| crystal | space group | system | functional | remark | isotropic ⁶⁹Ga hyperfine coupling a [MHz] | axial ⁶⁹Ga hyperfine coupling b (A∥ = a + 2b) [MHz] |
|---|---|---|---|---|---|---|
| gallium nitride (GaN) | - | gallium-site sodium (Na$_{Ga}$), charge 0, spin 1, about Cs symmetry, nucleus: Ga with 4 N at 1.89 to 1.98 Å, 4.8 Å from the atom with the most spin, mean of 3 alike | hybrid DFT (HSE06) | the isotropic part lacks core polarization | -5.87 | 0.33 |
| β-gallium(III) oxide | C2/m | vacancy on the oxygen sublattice (V$_{O}$), charge +1, spin 1/2, on the O site with 3 Ga at a mean 1.91 Å, about Cs symmetry, nucleus: Ga with 3 O at 1.84 to 1.87 Å, with the most spin | DD-PBE0 on HSE06 geometries | this charge is never the stable one; the isotropic part lacks core polarization | 2133 | 74.9 |
| IGZO (InGaZnO$_{4}$) | P2/m | fluorine–fluorine complex (F$_{O}$–F$_{i}$), Ga and Zn ordered in rows, charge +1, spin 1/2, on the O site with 2 Ga and 2 Zn at a mean 1.99 Å, about C1 symmetry, nucleus: Ga with 4 O at 1.81 to 1.86 Å, 1.81 Å from the atom with the most spin | r2SCAN on HSE06 geometries | the isotropic part lacks core polarization; in a test radical the isotropic part was over 25% off the all-electron value | -59.3 | -0.59 |